Calculations on B interstitial near the amorphous Al2O3/amorphous InGa3Zn2O8 interface (1.4 Å into the amorphous InGa3Zn2O8 from interface 2, bonded to 4 O at charge +3, bonded to 1 Ga + 2 O at charge +1) with hybrid DFT (HSE06) (remark: one site in one model; one charge is only metastable; includes a wider rearrangement of the stack; not converged with the cell's size; an unsure charge correction; its depth differs with its charge; this method missed its lab check; includes rebonding) yield an unrelaxed trap level (+2 → +3, initial-state geometry) above the valence band top of amorphous InGa3Zn2O8 of 0.18 eV, a Franck-Condon relaxation energy in charge state +3 after the vertical transition from +2 of 5.37 eV and a mass-weighted displacement ΔQ between charge states +3 and +2 of 27.3 amu^½ Å.